{"compound": "surface reaction CH3O_ads → HCHO_ads + H_ads on single-crystal Ru(10-11)", "method": "r²SCAN+rVV10//rev-vdW-DF2", "remark": "not checked against measurements", "reaction energy for separately adsorbed reactants and products [eV]": -0.46}
{"compound": "amorphous SiO2 with 4.1 OH per nm²", "system": "reaction O-[C8H11O2Si]* + MoCl5 → O-MoCl4* + [C8H11O2Si]Cl at a full inhibitor layer of trimethoxy(phenyl)silane (bound by SiPh(OMe)3 + H* → SiC8H11O2* + CH4O; 2.1 per nm²), less one molecule per cell,, 1.45 nm² cell, gas at 10 Pa", "method": "transition-state theory on r²SCAN+rVV10", "remark": "not checked against measurements; one patch of a glass that a learned potential made; the reference layer relaxed to a lower form; the slab has a lower form; with estimated vibrations", "log10 of net reaction events per site per second at 250 °C, disregarding competing reactions": -13.5, "log10 of net reaction events per site per second at 400 °C, disregarding competing reactions": -10.7, "log10 of net reaction events per site per second at 550 °C, disregarding competing reactions": -8.8}
{"compound": "rutile TiO2 with 1 Al for Ti and 1 interstitial H in 8 formula units", "system": "lowest arrangement found, stress-free, space group P1, the ideal rutile cell's axes a ≤ b, single domain at 0 K and fixed strain", "method": "PBEsol", "remark": "the same calculation in r2SCAN+rVV10 missed its lab check; undoped rutile TiO2 comes out much too soft", "c-axis relative permittivity between −1 and +1 MV/cm": 153, "field-induced polarization at 1 MV/cm along c (stiffer field polarity) [μC/cm²]": 13.43, "stored energy density at 1 MV/cm along c (stiffer field polarity) [J/cm³]": 6.23, "change in c-axis polarization on applying 1 MV/cm along c with the softer polarity [μC/cm²]": 13.55, "stored energy density at 1 MV/cm along c (softer field polarity) [J/cm³]": 6.24}
{"compound": "a shorted capacitor of wurtzite AlN (0001) between NiO2-ended LaNiO3(001) electrodes", "system": "8 cation planes thick, cubic perovskite LaNiO3 strained to fit the film, single domain", "method": "r²SCAN+rVV10", "remark": "not checked against measurements; an electrode reconstructed; an interface reacted; sensitive to spin", "D (mid-film) [μC/cm²]": 135.7}